DFT results

PBEsol (partly with r2SCAN force constants) + T-matrix and Boltzmann transport run on 3C-SiC (space group #216), germanium at the carbon position, 1 × 10²⁰ neutral defects per cubic centimeter (remark: the same calculation in r2SCAN missed its lab check; may not be converged in the phonon mesh) finished: lattice thermal conductivity reduction at 300 K = 59 %, defect contribution to the thermal resistivity at 300 K = 2.9 m K/kW